Calculated properties

HSE06 predicts that pyrophanite (manganese metatitanate) (R-3) (remark: in its own antiferromagnetic order) has a magnetic moment of 0.0 μB per atom.

MS2 predicts that USi2 (I41/amd) has a magnetic moment of 0.0 μB per atom.

HSE06+D3 gives C16 Zr2Ni (I4/mcm) a magnetic moment of 0.0 μB per atom.

RPBE predicts that Gd2O3 (Ia-3) has a magnetic moment of 0.0 μB per atom.

BLYP predicts that dicalcium cuprate (Ca$_{2}$CuO$_{3}$) (Immm) (remark: in its own antiferromagnetic order) has a magnetic moment of 0.0 μB per atom.

revTPSS gives beta-iron monoselenide (P4/nmm) (remark: in its own antiferromagnetic order) a magnetic moment of 0.0 μB per atom.

optB86b-vdW gives VAu$_{2}$ (Cmcm) (remark: in its own antiferromagnetic order) a magnetic moment of 0.0 μB per atom.

PBEsol predicts that CsCl-type ScIr has a magnetic moment of 0.0 μB per atom.

r2SCAN+rVV10 gives Zr$_{2}$Ga (I4/mcm) a magnetic moment of 0.0 μB per atom.

r2SCAN+rVV10 gives cubic cobalt diselenide a magnetic moment of 0.3 μB per atom.

r²SCAN predicts that CeWO$_{4}$Cl (Pc) has a magnetic moment of 0.1 μB per atom.

optB86b-vdW gives CaC2-type gadolinium dicarbide (remark: in its own antiferromagnetic order) a magnetic moment of 0.0 μB per atom.

vdW-DF2 predicts that elemental tantalum (Ta) (Im-3m) has a magnetic moment of 0.0 μB per atom.

MS2 predicts that trinickel disulphide (Ni$_{3}$S$_{2}$) (R32) (remark: in its own antiferromagnetic order) has a magnetic moment of 0.0 μB per atom.

SCAN predicts that K2Mn(SO4)2·2H2O (P-1) (remark: in its own antiferromagnetic order) has a magnetic moment of 0.0 μB per atom.

revPBE predicts that LaTi2Al20 (Fd-3m) has a magnetic moment of 0.0 μB per atom.

vdW-DF-cx predicts that Sc$_{3}$CrO$_{6}$ (R-3) has a magnetic moment of 0.3 μB per atom.

r2SCAN+U gives Cu$_{4}$O$_{3}$ (I4$_{1}$/amd) (remark: in its own antiferromagnetic order) a magnetic moment of 0.0 μB per atom.

r2SCAN+rVV10 predicts that C15 GdFe$_{2}$ has a magnetic moment of 1.1 μB per atom. As measured, GdFe2 (Fd-3m) has a saturation moment per atom of 1.18 μB (C15 Laves phase).

revTPSS gives T1-pentamolybdenum trisilicide a magnetic moment of 0.0 μB per atom.

r2SCAN+D4 predicts that L12 Fe$_{3}$Pt has a magnetic moment of 2.3 μB per atom. When it is measured, the saturation moment per atom is 2.2 μB (Cu3Au (L1_2) type, ordered, extrapolated to 0 K, magnetization).

r2SCAN+D3 predicts that L12 CrPt$_{3}$ has a magnetic moment of 0.7 μB per atom. In the lab, CrPt3 (Pm-3m) shows a saturation moment per atom of 0.545 μB (Cu3Au type, 0 K, ordered state).

SCAN predicts that V$_{2}$GeC MAX phase has a magnetic moment of 0.0 μB per atom.

optB88-vdW gives EuCdGeSe4 (Ama2) (remark: in its own antiferromagnetic order) a magnetic moment of 0.0 μB per atom.